First-principles data

When an O atom (bonded to 4 In; 3.49 Å from the defect) at an O vacancy (charge 0; the missing O was bonded to 3 In and 1 Zn; nearest metals In at 1.6 Å, Zn at 1.8 Å, In at 2.0 Å, In at 2.9 Å and In at 3.7 Å) in amorphous indium zinc oxide with an atomic In:Zn ratio of 2:1 is calculated with HSE06 on r2SCAN geometries (remark: such values missed their lab check; a learned potential made the glass; includes a lasting rearrangement of the glass), the quadrupole coupling C_Q of ¹⁷O is -3.86 MHz.
We ran r2SCAN+rVV10 on the P21/c monoclinic phase of Hf0.5Zr0.5O2 with Eu dopants at 12.5% of cation sites and charge-neutralizing O vacancies at 3.12% of sites (stress-free, one quasi-random Hf14Zr14Eu4O62 cell) and found that its effective coordination number of O is 3.3 and its mean bond length of O is 2.143 Å.
We ran ωB97M-V//ωB97X-D3(BJ) on the post-reactive complex for VCl4 + BH3 → VHCl3 + BH2Cl (ligand exchange, gas phase) (doublet) (remark: not checked against measurements) and found that its enthalpy at 298 K relative to the separated reactants is -59.3 kJ/mol.
When the etch step (*Ge)2(*SiF)GeF → (*Ge)2GeF2 + *Si (F moving from its neighbour; once the site has reacted with 1 F2) on bare Si0.5Ge0.5(100) with buckled dimers (p(2×2)) (1.22 nm² cell) is calculated with transition-state theory on HSE06-D3(BJ)//r2SCAN+rVV10 (remark: r2SCAN+rVV10 missed its lab check on barriers; one random arrangement of the alloy), the log10 of the rate constant of crossing the barrier in s⁻¹ (25 °C) is -29.1, the log10 of the rate constant of crossing the barrier in s⁻¹ (250 °C) is -10.9 and the log10 of the rate constant of crossing the barrier in s⁻¹ (600 °C) is -1.2.
When an ordered monolayer of the phosphonic acid C12H11O3P (R-PO(OH)2 → RPO3H* + H*, R = biphenyl-4-yl, H* on a surface anion) on pristine (110) surface of rutile TiO2 (2.61 molecules per nm², 1 per cell) is calculated with rev-vdW-DF2 (remark: sensitive to the slab's thickness), the mean number of bonds to the surface is 2 per molecule and the mean bond length from the molecule's O to the surface's Ti is 2.04 Å.
When an O atom (bonded to 4 In at 2.16 to 2.30 Å) in amorphous indium gallium oxide with an atomic In:Ga ratio of 2:1 (defect-free, quenched sample 6) is calculated with r2SCAN with semicore states (remark: such values missed their lab check; a learned potential made the glass), the quadrupole coupling C_Q of ¹⁷O is 4.33 MHz.
When the Pt_Si-Li_i complex in c-elemental silicon (charge +1, C3v symmetry) is calculated with PBEsol at r2SCAN's lattice (remark: the ground state's spin is unsure), the mean distance from Li to 3 Si neighbours (for the defect's Li, 64-site cell, one k-point) is 2.432 Å.
When 2-atom Mg cluster on the Ti(0001) surface (lowest form found, unreacted with the surface) is calculated with RPBE (remark: the same calculation in r2SCAN+rVV10 missed its lab check; the slab's magnetism may be an artefact), the binding energy per atom against isolated adatoms (positive if bound) is -0.02 eV, the energy to detach one atom as an isolated adatom is -0.05 eV, the energy per atom relative to the bulk metal is -0.28 eV and the binding energy per atom against free atoms (positive if bound) is 1.61 eV.
We ran LAK on r2SCAN geometries on hexagonal ZnO (P63mc) in which P substitutes for 1.39% of the Zn (dopant concentration 5.9×10²⁰ cm⁻³) (periodic array of neutral dopants, at the undoped r2SCAN lattice, site symmetry 3m, no spin-orbit coupling) (remark: the same calculation in HSE06 missed its lab check) and found that its optical effective mass of the electrons is 0.524 m_e and its unscreened plasma energy is 2.15 eV.
When Nb on Mo's site next to interstitial H in 2H-MoS2 (P63/mmc) (2H polytype, at the measured lattice, charge 0) is calculated with r2SCAN (remark: such values missed their lab check, which had only other elements), the initial-state S 2p binding-energy shift from the perfect crystal (one atom 3.9 Å from the defect's centre, the higher in value of 2 sorts there) is 0.03 eV, the initial-state S 2p binding-energy shift from the perfect crystal (mean over 2 atoms 4.0 Å from the defect's centre) is 0.11 eV and the initial-state Mo 3d binding-energy shift from the perfect crystal (mean over 2 atoms 4.3 Å from the defect's centre) is -0.16 eV.
We ran LAK on r2SCAN geometries on a Zn atom (bonded to 3 O and 1 H; to 4 O without the defect; 1.66 Å from the defect) at an O vacancy with one H 3.5 Å away (charge -1; as H on metal; the missing O was bonded to 1 In and 3 Zn; the metals nearest to the vacant site are In at 1.6 Å, In at 1.8 Å, Zn at 2.0 Å, Zn at 3.6 Å and In at 3.9 Å) in a-InGaZnO4 model prepared by cooling at 270 K/ps (remark: such values missed their lab check; a learned potential made the glass; metals trap two of the electrons, and in HSE06 such forms are almost never as stable as charge +1; includes a lasting rearrangement of the glass) and found that its quadrupole coupling C_Q of ⁶⁷Zn is 20.9 MHz.
When the Ga_Hf-Si_Hf complex in hafnium zirconate (Pc, monoclinic) (polar orthorhombic phase, Hf and Zr in alternate (001) planes, charge 0, spin 1/2, about C1 symmetry, nucleus: O with 1 Ga at 1.89 Å, 1 Zr at 2.15 Å and 1 Hf at 2.22 Å, 2.99 Å from the atom with the most spin) is calculated with PBEsol on HSE06 geometries (remark: a lower, rearranged state exists), the isotropic ¹⁷O hyperfine coupling a is -2.74 MHz, the axial ¹⁷O hyperfine coupling b (A∥ = a + 2b) is -4.49 MHz, the quadrupole coupling eQVzz/h of ¹⁷O is -3.83 MHz and the net spin on the atom (in its Voronoi cell) is 0.027 electrons.